Calculated properties

Sn2SeTe (11-20) surface (R-3m), 8.7 Å thick film by revPBE (remark: doubtful: it includes the strain energy of another functional's geometry) → surface energy 0.10 J/m²
rocksalt BaSe (110) surface, 9.4 Å thick film by PBE+D3 (remark: doubtful: it includes the strain energy of another functional's geometry) → surface energy 0.68 J/m²
ZrVSe4 (010) surface (Pc), 12.6 Å thick film by r²SCAN (remark: doubtful: it includes the strain energy of another functional's geometry) → surface energy 0.85 J/m²
ilmenite-type LiNbO3 (10-11) surface (R-3), 17.3 Å thick film by vdW-DF2 (remark: doubtful: it includes the strain energy of another functional's geometry) → surface energy 0.89 J/m²
C49 TiSi2 (001) surface (Cmcm), 12.5 Å thick film by PET-OMat-S (machine-learned potential) → surface energy 1.64 J/m²
TaGaAs (001) surface (C2), 18.0 Å thick film by DFT-LDA (remark: doubtful: it includes the strain energy of another functional's geometry) → surface energy 1.92 J/m²
Ag (001) surface (Fm-3m), 10.1 Å thick film by GGA-PBE → surface energy 0.79 J/m² [measured: Ag (Fm-3m): mean surface energy = 1.13 J/m² (solid-vapor)]
BaSi (100) surface (Cmcm), 4.9 Å thick film by GGA-PBEsol → surface energy 0.74 J/m²
LaRu3SiSb (11-20) surface (P-6m2), 8.6 Å thick film by GGA-PBE (remark: doubtful: it includes the strain energy of another functional's geometry) → surface energy 1.35 J/m²
CuAlO2 (Pna21), (100) surface, 5.2 Å film by GGA-PBEsol → surface energy 0.74 J/m²
CoNi3B2 (110) surface (Fmm2), 7.3 Å thick film by DFT-LDA (remark: doubtful: it includes the strain energy of another functional's geometry) → surface energy 3.27 J/m²
L12 Au3Ni (111) surface (Pm-3m), 6.9 Å thick film by PET-OMAD-S (machine-learned potential) → surface energy 1.18 J/m²
Ta2O5 (Cmmm), (010) surface, 13.0 Å film by GGA-PBEsol → surface energy 0.75 J/m²
NaSn2 (100) surface (Fmmm), 7.0 Å thick film by GGA-PBEsol → surface energy 0.36 J/m²
Hf3WO8 (100) surface (Cmmm), 6.8 Å thick film by PET-OMat-S (machine-learned potential) → surface energy 0.96 J/m²
WMo2 (110) surface (I4/mmm), 4.4 Å thick film by PET-OMat-S (machine-learned potential) → surface energy 2.79 J/m²
rocksalt InTe (110) surface, 17.4 Å thick film by revPBE+D3(BJ) (remark: doubtful) → surface energy 0.66 J/m²
InBi (100) surface (P4/nmm), 14.9 Å thick film by GGA-PBE → surface energy 0.39 J/m²
L12 CeAl3 (111) surface, 19.9 Å thick film by r²SCAN → surface energy 1.22 J/m²
layered hexagonal AlN (11-20) surface, 9.9 Å thick film by GGA-PBEsol → surface energy 2.14 J/m²
AgGaSeTe (11-20) surface (P3m1), 5.8 Å thick film by PBE+D3(BJ) (remark: doubtful: it includes the strain energy of another functional's geometry) → surface energy 0.21 J/m²
AsP (R3m), (11-20) surface, 9.1 Å film by GGA-PBEsol → surface energy 0.62 J/m²
CuAl2 (Cmmm), (010) surface, 11.6 Å film by PET-OMAD-S (machine-learned potential) → surface energy 1.20 J/m²
Cu2InAlO4 (010) surface (C2/m), 4.6 Å thick film by MACE-MPA-0+D3(BJ) (machine-learned potential) → surface energy 1.24 J/m²
RuB2 (Pmmn), (100) surface, 5.7 Å film by PET-MAD-S 1.6 (machine-learned potential) → surface energy 2.91 J/m²
CdZn2Te3 (11-20) surface (P3m1), 8.9 Å thick film by GGA-PBE → surface energy 0.20 J/m²
Au3Cu (110) surface (P4/mmm), 8.1 Å thick film by EAM (force field) → surface energy 1.33 J/m²
Al3NPAs (11-20) surface (P3m1), 5.5 Å thick film by WC (remark: doubtful: it includes the strain energy of another functional's geometry) → surface energy 0.65 J/m²
Ag2CuIn (100) surface (I-4m2), 8.1 Å thick film by PET-OMAD-S (machine-learned potential) → surface energy 1.09 J/m²
CoWP (001) surface (Pnma), 10.0 Å thick film by GGA-PBEsol → surface energy 2.80 J/m²
KBiS2 (R-3m), (11-20) surface, 12.3 Å film by DFT-LDA (remark: doubtful: it includes the strain energy of another functional's geometry) → surface energy 0.50 J/m²
Cs3HF2 (001) surface (Immm), 6.4 Å thick film by GGA-PBEsol → surface energy 0.30 J/m²